At the PBEsol level, Fe7Co (Immm) shows a magnetic moment of 2.2 Bohr magnetons per atom.
At the PBE level, hexagonal yttrium nickel carbide (Y3Ni13C2) (P6/mmm, no. 191) shows a magnetic moment of 0.1 Bohr magnetons per atom.
At the LDA (VWN) level, tetragonal Ti-W compound TiW (P4/mmm, no. 123) (remark: doubtful) shows a magnetic moment of 0.0 Bohr magnetons per atom.
At the PBEsol level, L10 iron palladium (P4/mmm, no. 123) (spins alternating (110) planes) shows a magnetic moment of 0.0 Bohr magnetons per atom. Experimentally, FePd (disordered fcc, Fm-3m) has a saturation moment per atom of 1.5 μB (298 K, atomically disordered).
According to HSE06, rhombohedral molybdenum iridium oxide (Mo3IrO8) (R-3, no. 148) (-0.8% biaxial strain in the (0001) plane) has a magnetic moment of 0.4 Bohr magnetons per atom.
At the LAK level, cubic Fe-Rh-Pd-Sn compound FeRhPdSn (F-43m, no. 216) (at 15 GPa) shows a magnetic moment of 0.9 Bohr magnetons per atom.
At the SCAN level, Mn3FeSi4 (R3) shows a magnetic moment of 0.9 Bohr magnetons per atom.
At the PBE0@PBE level, K2ReCl6 (Fm-3m) (on the lattice of K2ReBr6) shows a magnetic moment of 0.3 Bohr magnetons per atom.
According to PBEsol, tetragonal Mn-Fe-Pt compound MnFe6Pt (P4/mmm, no. 123) has a magnetic moment of 2.2 Bohr magnetons per atom.
According to BLYP, CoCu3 (Cmmm) (+3% uniaxial strain along [100]) has a magnetic moment of 0.3 Bohr magnetons per atom.
According to r²SCAN, Fe11Ni (P-6m2) has a magnetic moment of 2.5 Bohr magnetons per atom.
At the revPBE level, tetragonal Ba2Mn3As2O2 (I-4m2, no. 119) (-2% uniaxial strain along [110]) shows a magnetic moment of 0.5 Bohr magnetons per atom.
According to r²SCAN, Co6IrNi (P-6m2) has a magnetic moment of 1.5 Bohr magnetons per atom.
At the PBEsol level, rhombohedral bismuth iron oxide (+3.6% biaxial strain in the (0001) plane) shows a magnetic moment of 0.0 Bohr magnetons per atom. In experiments on BiFeO3 (perovskite), the saturation moment per atom is 0.01 μB (in a saturating field, 5 K, weak ferromagnetism of canted antiferromagnet, epitaxial film, SQUID magnetometry).
According to vdW-DF-cx, CsTiCl3 (P63/mmc) (-1% biaxial strain in the (0001) plane) (remark: doubtful: the k-mesh, or the interpolation on it, may be too coarse) has a magnetic moment of 0.2 Bohr magnetons per atom.
According to r²SCAN, La2NiSiO6 (P4/mmm) (remark: not the ground state) has a magnetic moment of 0.2 Bohr magnetons per atom.
At the PBE0 level, monoclinic manganese mercury selenide (MnHgSe2) (Cm, no. 8) (+3% uniaxial strain along [001]) shows a magnetic moment of 0.0 Bohr magnetons per atom.
At the HSE06 level, FeC2N2S2 (C2/m) shows a magnetic moment of 0.6 Bohr magnetons per atom.
According to r²SCAN, cubic Fe-Co-Ag-Pb compound FeCoAgPb (F-43m, no. 216) (at 12 GPa) has a magnetic moment of 1.1 Bohr magnetons per atom.
At the r²SCAN level, cubic cobalt titanium oxide (CoTi2O4) (Fd-3m, no. 227) (on the lattice of CoCr2O4) shows a magnetic moment of 0.1 Bohr magnetons per atom.
At the optB88-vdW level, orthorhombic Co-Cu-Al compound Co2Cu2Al (Imm2, no. 44) (-1% uniaxial strain along [100]) shows a magnetic moment of 0.5 Bohr magnetons per atom.
At the r²SCAN level, cubic iron nitride (Fe3N4) (Fd-3m, no. 227) shows a magnetic moment of 0.5 Bohr magnetons per atom.
At the LDA level, tetragonal samarium aluminum germanide (SmAlGe) (I41md, no. 109) shows a magnetic moment of 1.9 Bohr magnetons per atom.
At the LDA level, orthorhombic manganese nickel tin germanide (Mn5NiSnGe) (Amm2, no. 38) shows a magnetic moment of 1.0 Bohr magnetons per atom.
At the PBE level, Ni2MnGe (Fm-3m) (on the lattice of Ni2MnSn) shows a magnetic moment of 1.1 Bohr magnetons per atom.
According to WC, tetragonal gadolinium yttrium silicide (GdYSi4) (I-4m2, no. 119) (+3.38% shear strain between [001] and [100]) has a magnetic moment of 1.1 Bohr magnetons per atom.
According to r²SCAN, rhombohedral W-Mn compound WMn (R-3m, no. 166) (remark: not the ground state) has a magnetic moment of 1.2 Bohr magnetons per atom.
According to PBE+U, AgMnVF6 (C2) has a magnetic moment of 0.3 Bohr magnetons per atom.
At the r²SCAN level, orthorhombic nickel tantalum oxide (Ni2Ta2O7) (Ima2, no. 46) shows a magnetic moment of 0.0 Bohr magnetons per atom.
At the PBE level, hexagonal potassium yttrium molybdenum oxide (KYMo2O6) (P-6m2, no. 187) shows a magnetic moment of 0.2 Bohr magnetons per atom.
According to PBEsol, monoclinic lithium chromium sulfide (LiCrS2) (C2/m, no. 12) (+1.6% biaxial strain in the (001) plane, other dimensions held) has a magnetic moment of 0.0 Bohr magnetons per atom.
At the PBE level, Mn6NiAlC2 (P4/mmm) shows a magnetic moment of 1.0 Bohr magnetons per atom.